Simulation summary

When WRh5Zn4 intermetallic (P4/mmm) is calculated with r2SCAN, the Im ε_inter at ħω = 3 eV is 14 and the Im ε_inter at ħω = 5 eV is 7.1.
We ran r2SCAN on yttrium scandium oxide (Y2Sc2O) (P4/mmm) and found that its Im ε_inter at ħω = 3 eV is 7.7 and its Im ε_inter at ħω = 5 eV is 4.6.
We ran r2SCAN+rVV10 on yttrium gold telluride (Y4AuTe3) (Cmmm) and found that its Im ε_inter at ħω = 3 eV is 5.6 and its Im ε_inter at ħω = 5 eV is 9.1.
We ran r2SCAN on BiZrSi2O8 (I-4m2) and found that its Im ε_inter at ħω = 3 eV is 0.97 and its Im ε_inter at ħω = 5 eV is 0.49.